Computed values

formula	symmetry	case	functional	remark	result
Y2ThNi2(1 0 -1)	C2/m, monoclinic	no spin	r2SCAN meta-GGA	-	work function φ 2.73 eV
ZnSe2O5	Pbcn	-	HSE06 hybrid DFT	-	calculated VBM–CBM gap 4.41 eV
Na2ZrO3	C2/c, monoclinic	-	G₀W₀@r2SCAN (with r2SCAN's spin-orbit coupling added)	-	calculated lowest direct energy gap at the G0W0 level including spin–orbit interaction 7.21 eV; calculated ΔE_g (direct minus fundamental, SOC-corrected G0W0) 0.08 eV
CoV3N4(10-12)	P63/mmc, hexagonal	-	r2SCAN meta-GGA	-	work function φ 4.34 eV
TaVSi	P-62m, hexagonal	-	r2SCAN meta-GGA	-	formation energy -0.62 eV/atom
Na2Li4Mg10O13	R-3m	-	r2SCAN+rVV10	-	volume per atom 9.9 Å³ per atom
HgBe3Te4	P-4m2, tetragonal	-	HSE06 hybrid DFT	-	calculated VBM–CBM gap 1.75 eV
NbV3Re4(1 0 4)	I4/mmm, tetragonal	-	r2SCAN meta-GGA	-	γ_surf 3.54 J/m2
ErIr3B	Pm-3m, cubic	-	r2SCAN meta-GGA	-	density 17.18 g/cm3; signed distance to the hull of all other phases (positive above) 36 meV/atom; total density of states (TDOS) at E_F 0.46 per eV per atom
Cr4C3	C2/m	-	DFT (PBEsol)	-	volume per atom 9.2 Å³ per atom
Cu6IrO8	C2/m, monoclinic	-	r2SCAN meta-GGA	the magnetic order is undecided	maximum atomic magnetic moment μ_max 0.52 μ_B; net magnetization 0.06 T; magnitude of the spin polarisation of the Fermi-level density of states 65 %
Ti3W3Be4Si2	Amm2	(302) surface	r2SCAN meta-GGA	-	γ_surf 3.00 J/m2